compound & symmetry & case & functional & remark & equilibrium activation energy for diffusion by the Co vacancy mechanism, relative to its most stable site (Co-rich limit) [eV] & equilibrium activation energy for diffusion by the Co vacancy mechanism, relative to its most stable site (Si-rich limit) [eV] \\
\hline
cubic cobalt disilicide (CoSi2) & Fm-3m, No. 225 & Ti impurity, rich limits set by the pure elements or spontaneous vacancies, ignoring other compounds & RPBE on r²SCAN geometries & the same calculation in r2SCAN missed its lab check; this route is in doubt & 6.30 & 3.82 \\